Simulation summary

## 2H delafossite AgAlO<sub>2</sub>
DFT-r2SCAN results
calculated band-gap energy: 1.9 eV
measured: AgAlO2 (β, cristobalite type): band gap 2.83 eV

## Sr5Au2O8 [I4/mmm]
r2SCANh results
calculated band-gap energy: 2.6 eV

## TiSn<sub>7</sub>O<sub>16</sub> [No. 71], non-spin-polarized
r2SCANh results
calculated band-gap energy: 3.3 eV

## NaAg<sub>7</sub>Cr<sub>8</sub>Zr<sub>8</sub>S<sub>32</sub> [No. 42]
DFT-HSE06 results
calculated band-gap energy: 1.5 eV

## InGaO<sub>2</sub> [No. 166]
TASK results
calculated band-gap energy: 0.0 eV

## Ag8InAl7O16 [P1]
r2SCANh results
calculated band-gap energy: 1.9 eV

## LaBiO<sub>3</sub> [No. 161]
DFT-HSE06 results
calculated band-gap energy: 4.5 eV

## Y<sub>2</sub>MnSbO<sub>7</sub> [No. 74]
DFT-HSE06 results
calculated band-gap energy: 2.1 eV

## Zn<sub>2</sub>GeTe<sub>4</sub> [No. 121]
DFT-HSE06 results
calculated band-gap energy: 1.4 eV

## Sc<sub>2</sub>SeS<sub>2</sub> [No. 12]
DFT-r2SCAN results
calculated band-gap energy: 0.9 eV

## AuIn<sub>5</sub>Se<sub>8</sub> [No. 111]
DFT-HSE06 results
calculated band-gap energy: 0.9 eV

## Sc<sub>4</sub>Ti<sub>3</sub>O<sub>12</sub> [No. 148]
DFT-HSE06 results
calculated band-gap energy: 4.3 eV

## RaAl<sub>2</sub>O<sub>4</sub> [No. 182]
r2SCAN+rVV10 results
calculated band-gap energy: 4.2 eV

## Sr<sub>7</sub>CuRu<sub>8</sub>F<sub>48</sub> [No. 1]
DFT-r2SCAN results
calculated band-gap energy: 0.4 eV

## Y8ReSi7O28 [P1]
DFT-HSE06 results
calculated band-gap energy: 2.5 eV

## Ba3Nb4O13 [C2/c]
DFT-HSE06 results
calculated band-gap energy: 5.7 eV